HSE06 run on VBaCl₆ [R3̄], spins 120° spiral finished: magnetic moment = 0.00 μB/atom
HSE06 run on Cs2UI6 [P-3m1] finished: magnetic moment = 0.22 μB/atom
HSE06 run on InAlMn₂N [P4/mmm] finished: magnetic moment = 1.49 μB/atom
PBEsol run on AgRh₂Fe [P4/mmm] (remark: not the ground state) finished: magnetic moment = 0.47 μB/atom